compound; space group; theory; result
IrNi3Si8; R-3m, no. 166; MACE-MPA-0 (machine-learned potential); "shear modulus (Hill average) 42.19 GPa; Young's modulus (Hill average) 116.6 GPa; elastic constant C11 207.2 GPa; elastic constant C12 132.6 GPa; elastic constant C13 138.1 GPa; elastic constant C33 253.7 GPa"
Pb3C2Ge; P6_3mc, no. 186; PET-OMat-S (machine-learned potential); "shear modulus (Hill average) 19.84 GPa; Young's modulus (Hill average) 52.87 GPa; elastic constant C11 77.74 GPa; elastic constant C12 30.73 GPa; elastic constant C13 45.45 GPa; elastic constant C33 77.00 GPa"
TaNb2P3; Cm, no. 8; PET-OMat-S (machine-learned potential); "shear modulus (Hill average) 110.3 GPa; Young's modulus (Hill average) 277.6 GPa"
La2YScO6; Amm2, no. 38; MACE-MPA-0 (machine-learned potential); "shear modulus (Hill average) 49.13 GPa; Young's modulus (Hill average) 130.2 GPa"